crystal, symmetry, case, method, result
AuAs3, I-42d, start: HSE06, G0W0 from HSE06 with spin-orbit coupling, G0W0 class margin 0.36 eV; signed inversion gap at the G0W0 level (negative when bands are inverted) -1.74 eV; lasting inversion energy from one-shot GW -0.36 eV
SrAgBi, Pnma, start: HSE06, G0W0 from HSE06 with spin-orbit coupling, G0W0 class margin 0.57 eV; signed inversion gap at the G0W0 level (negative when bands are inverted) -0.57 eV; lasting inversion energy from one-shot GW -0.57 eV
ordered Hf0.5Zr0.5Se, Pmmn, start: HSE06, G0W0 from HSE06 with spin-orbit coupling, G0W0 class margin 0.58 eV; signed inversion gap at the G0W0 level (negative when bands are inverted) -0.58 eV; lasting inversion energy from one-shot GW -0.58 eV
InSn2Sb, Pmmn, start: r²SCAN, "G0W0's levels and their symmetry (from r²SCAN, with HSE06's spin-orbit coupling)", G0W0 class margin 0.52 eV; signed inversion gap at the G0W0 level (negative when bands are inverted) -0.52 eV
SrPb2SnTeSe3, Pmmm, start: HSE06, G0W0 from HSE06 with spin-orbit coupling, G0W0 class margin 0.34 eV; signed inversion gap at the G0W0 level (negative when bands are inverted) -0.34 eV; lasting inversion energy from one-shot GW -0.34 eV
CaAuSb, P63/mmc, start: HSE06, G0W0 from HSE06 with spin-orbit coupling, G0W0 class margin 0.96 eV; signed inversion gap at the G0W0 level (negative when bands are inverted) -0.96 eV; lasting inversion energy from one-shot GW 0.00 eV
BiSnTe3, R-3, start: HSE06, G0W0 from HSE06 with spin-orbit coupling, G0W0 class margin 0.30 eV; signed inversion gap at the G0W0 level (negative when bands are inverted) 0.30 eV
GaGe2Sb, Pmma, start: HSE06, G0W0 from HSE06 with spin-orbit coupling, G0W0 class margin 0.56 eV; signed inversion gap at the G0W0 level (negative when bands are inverted) -0.56 eV; lasting inversion energy from one-shot GW -0.56 eV
BaPb2, P-3m1, start: HSE06, G0W0 from HSE06 with spin-orbit coupling, G0W0 class margin 0.12 eV; signed inversion gap at the G0W0 level (negative when bands are inverted) -2.81 eV; lasting inversion energy from one-shot GW -0.12 eV
LiHgAs, Pnma, start: HSE06, G0W0 from HSE06 with spin-orbit coupling, G0W0 class margin 0.53 eV; signed inversion gap at the G0W0 level (negative when bands are inverted) -0.53 eV; lasting inversion energy from one-shot GW -0.53 eV
NaSrAuHgAs2, Pmma, start: HSE06, G0W0 from HSE06 with spin-orbit coupling, G0W0 class margin 0.51 eV; signed inversion gap at the G0W0 level (negative when bands are inverted) -0.51 eV; lasting inversion energy from one-shot GW -0.51 eV
NaGaSn, F-43m, start: HSE06, G0W0 from HSE06 with spin-orbit coupling, G0W0 class margin 0.49 eV; signed inversion gap at the G0W0 level (negative when bands are inverted) -0.57 eV; lasting inversion energy from one-shot GW -0.49 eV
half-Heusler HfIrBi, -, start: HSE06, G0W0 from HSE06 with spin-orbit coupling, G0W0 class margin 0.62 eV; signed inversion gap at the G0W0 level (negative when bands are inverted) -0.62 eV; lasting inversion energy from one-shot GW -0.62 eV
TaIrSi, Pnma, start: HSE06, G0W0 from HSE06 with spin-orbit coupling, G0W0 class margin 0.41 eV; signed inversion gap at the G0W0 level (negative when bands are inverted) -0.41 eV; lasting inversion energy from one-shot GW 0.00 eV
Mg2CdBi2, P-3m1, start: HSE06, G0W0 from HSE06 with spin-orbit coupling, G0W0 class margin 0.21 eV; signed inversion gap at the G0W0 level (negative when bands are inverted) -0.85 eV; lasting inversion energy from one-shot GW -0.21 eV